Simulation summary

AlTaZrC [P63mc], oxygen dopant on a carbon site (OC), O doping level: 5.56% / DFT (LDA) / density of states N(E) averaged over approximately EF ± 0.4 eV: 0.337 states/eV per atom
Mo2V7(100) slab [C2/m], 9.0 Å thick film / HISS / work function: 3.73 eV
Sc3Te2Se2(110) slab [C2/m], 11.1 Å thick film / r2SCAN+rVV10 / surface energy per unit area: 0.80 J m-2
Cu6TiGeSe8 [I-4m2], iodine dopant on a selenium site (ISe) (next to 3 Cu and 1 Ti), 1/16 substitution / DFT-r2SCAN / density of states N(E) averaged over approximately EF ± 0.4 eV: 0.474 states/eV per atom
Al2PAs [R-3m], (11-20) surface, 7.2 Å film / DFT (LDA) (remark: doubtful: it includes the strain energy of another functional's geometry) / surface energy per unit area: 0.92 J m-2
brownmillerite Al2Ca2O5, silver dopant on a calcium site (AgCa), 1/8 substitution / DFT-HSE06 / theoretical maximum bandgap in the neighbourhood of the Fermi energy: 3.363 eV / theoretical gap between the highest occupied and lowest unoccupied levels: 1.627 eV / total spin magnetic moment of the cell: 1 μB / largest local spin magnetic moment μ_spin: 0.426 μB
MnFe3Co3 [R3m], (11-20) surface, 3.7 Å film / DFT-PBEsol (remark: doubtful) / work function: 4.23 eV
BiCuCa(10-10) slab [P63mc], 8.0 Å thick film / DFT-r2SCAN / surface energy per unit area: 0.84 J m-2
Ta4InC3 [P63/mmc] / PET-OMat-S (machine-learned potential) / GH: 130.8 GPa / Young's modulus E in the Hill approximation: 327.9 GPa / elastic stiffness coefficient c11: 406.7 GPa / elastic stiffness coefficient c12: 135.7 GPa / elastic stiffness coefficient c13: 141.0 GPa / elastic stiffness coefficient c33: 346.6 GPa
Co2SrP4 [I4/mmm] / DFT-r2SCAN / a: 6.576 Å / lattice parameter c: 5.313 Å / theoretical density: 4.761 g/cm3 / nearest-neighbor distance averaged over all atoms: 2.291 Å / average bond length from Sr to its 24 closest atoms: 3.448 Å
CdSiP2 [I-42d], germanium dopant on a silicon site (GeSi), 1/8 substitution / r2SCAN+D3(BJ) / ΔE_sub: 0.51 eV
Ta2SrO6, slab model of the (010) surface, film thickness ~8 Å, plane indexed on the ordered lattice, Sb replacing the outermost Ta atoms / DFT-PBEsol / electron affinity χ: 4.06 eV